DFT results

compound  system  method  remark  m_Hirshfeld(Nb) [Bohr magnetons]  total spin moment M_tot [Bohr magnetons]
one Nb atom on free-standing monolayer 1T-TiS2 with two S vacancies, one in each face and as close as they can be  at its deepest site  r²SCAN+rVV10  the spin state depends on the k-mesh  0.46  3